Cu impurity in the Σ7 (0001) twist GB of hcp Ru, one Ru atom replaced by solute per 1.33 nm² of GB, 1.1 Å from the boundary plane by DFT-r2SCAN (remark: this method missed its lab check) -> segregation energy from a substitutional site in bulk Ru (negative if bound) -0.46 eV